Simulation summary

COSe (space group R3m), +4.5% biaxial strain in (10-10), no Poisson relaxation; DD-r2SCANH; calculated energy gap 7.7 eV
GaAg2ZnLa4 (space group R-3m), R-3m ordered phase, 100% dissimilar pairs; BEEF-vdW; calculated energy gap 0.0 eV
PtPd7Zr4Mg4 (space group Cm); hybrid DFT (HSE06); calculated energy gap 0.0 eV
Ni2RhMo7 (space group P3m1), lattice parameters set to Ru7RhNi2 values; PBEsol+SOC; calculated energy gap 0.0 eV
CoNiCl6 (space group P-31m); DFT-PBEsol; calculated energy gap 0.0 eV
C8H6N2O2Se4 (space group P-1); HSE06+D3(BJ); calculated energy gap 1.4 eV
AgH4C2N3Se2 (space group P2_1/c); revPBE0; calculated energy gap 3.9 eV
PdMoWV (space group P4mm), P4mm ordered phase, 29% dissimilar pairs; DFT (r2SCAN); calculated energy gap 0.0 eV
Ni3C (space group P6322); DFT-PBEsol; calculated energy gap 0.0 eV
PbZnP2 (space group Aem2); DFT (LDA); calculated energy gap 0.0 eV
carbon dioxide (CO2) (space group P4_2/mnm), initial space group P42/mnm; evGW0@r2SCAN; calculated energy gap 10.9 eV
Ga3Co4Mg (space group P4/mmm); LDA (VWN); calculated energy gap 0.0 eV
C14H16N2O6 (space group P-1); DD-r2SCANH; calculated energy gap 3.4 eV
Ga2AlAs2P (space group P3m1); M06-SX; calculated energy gap 1.8 eV
Nb2BaLi2O7 (space group I4/mmm), lattice parameters set to Li2SrNb2O7 values; TASK; calculated energy gap 2.5 eV
Cu4La4O4SSe3 (space group P4mm); evGW0@PBEsol; calculated energy gap 2.7 eV